First-principles data

compound & symmetry & system & functional & result \\
\hline
Co$_{2}$CuGe$_{2}$ & Pnma & - & r2SCAN meta-GGA & weighted surface energy γ̄ (Wulff shape) 1.27 J/m²; fractional area of the dominant set of symmetry-equivalent faces on the Wulff polyhedron 37 %; flatness of the Wulff construction 1.04; particle elongation (Gibbs–Wulff construction) 1.217; degree of sphericity of the equilibrium crystal habit 0.93; formation energy ΔE$_{f}$ for a 5 nm crystallite 0.175 eV per atom \\
A15 Nb$_{3}$Os & Pm$\bar{3}$n & (110) face & GGA-PBEsol & work function φ 4.02 eV \\
MoZn$_{5}$ & Cmmm & (010) face & r2SCAN meta-GGA & work function φ 4.03 eV \\
PtSi$_{15}$C$_{16}$ & I$\bar{4}$2m & - & r2SCAN meta-GGA & maximum local magnetic moment 0.35 μ_B; volume magnetization μ$_{0M}$ 0.00 T; energetic preference for ferromagnetism over the lowest-lying alternative ordering -18 meV per magnetic atom \\